crystal, symmetry, system, functional, result
MgSc2SeS2Te, "P1, #1", -, DFT-PBEsol, V/N 28.6 Å^3/atom
CsRb2Ir3O6, "Cm, #8", -, DFT-PBEsol, V/N 14.2 Å^3/atom
In2Ga3P3Bi2, "R3m, #160", constrained to the In2Ga3As3Bi2 lattice, DFT (r2SCAN), average nearest-neighbor distance 2.557 Å; mean distance d_avg of the 4 nearest atoms from the P site 2.561 Å
Ge2BiSbSe5, Cm, +0.5% uniaxial strain along [100], SevenNet-0 (machine-learned potential), V/N 28.3 Å^3/atom